Computed values

| crystal | system | functional | remark | net Rh growth per cycle at 100 °C [atoms/nm²] |
|---|---|---|---|---|
| two-step thermal ALD of Rh on Rh(211), with a (cyclopentadienyl)dicarbonylrhodium dose followed by a N$_{2}$H$_{4}$ dose | doses: 10 Pa for 2 s then 100 Pa for 10 s, with 5 s purges | a mean-field microkinetic model on r2SCAN+rVV10//rev-vdW-DF2 (worse than guessing on published processes) | this model missed its lab check; every site acts as a step edge in the model; the precursor already loosens a ligand as it lands; the model has no sink for the precursor's carbon, so any that stays limits growth; the slab's lower magnetic state isn't used; no growth of Rh, with solid C favoured; that may be false, as this functional puts deposition too far uphill | 0.00 |